[r²SCAN+rVV10] P63/mmc CuS(0001) on Cmc21 Si2N2O(010): shortest nearest-neighbour distance across the interface = 1.95 Å